{"formula": "InBiS", "sg": "C2/m", "case": "(100) surface plane", "xc": "r2SCAN+rVV10", "surface energy [J/m²]": 0.2}
{"formula": "SnTi3O8", "sg": "P2/m", "case": "interstitial Li atom (Li(i))", "xc": "r2SCAN", "remark": "may include the filling of a band", "binding energy for single-Li insertion [eV]": 1.26, "insertion voltage for a single Li atom [V]": 1.26}
{"formula": "IrLa2Ge2", "sg": "C2/m", "case": "(001) surface plane", "xc": "r2SCAN", "surface energy [J/m²]": 0.8}
{"formula": "Ir2RuTe6", "sg": "C2/m", "xc": "r2SCAN", "atomic volume [Å^3/atom]": 24}
{"formula": "ordered Ga0.75Al0.25N", "sg": "Cm", "xc": "r2SCAN", "formation enthalpy [eV per atom]": -0.9}
{"formula": "barium nickel fluoride", "sg": "Cmc21", "xc": "HSE06", "calculated min. direct gap [eV]": 6.18, "calculated band gap including spin-orbit coupling [eV]": 6.13}
{"formula": "IrNi3Dy4", "sg": "Pmm2", "xc": "r2SCAN", "formation enthalpy [eV per atom]": -0.6}
{"formula": "FeMnZr", "sg": "Cmcm", "xc": "r2SCAN", "shear modulus G [GPa]": 66, "Young's modulus [GPa]": 163}
{"formula": "In4Se3S2", "sg": "C2/m", "xc": "r2SCANh", "formation enthalpy [eV per atom]": -0.6}
{"formula": "CoNb4Si", "sg": "P4/mcc", "case": "(221) surface plane, non-spin-polarized", "xc": "r2SCAN", "work function [eV]": 4.1}
{"formula": "Dy4Te3S4", "sg": "C2/m", "xc": "r2SCAN", "remark": "4f moments left out", "net spin moment [μB/atom]": 0.0}
{"formula": "Sc3Al5O12", "sg": "Ia-3d", "xc": "HSE06", "net spin moment [μB/atom]": 0.0}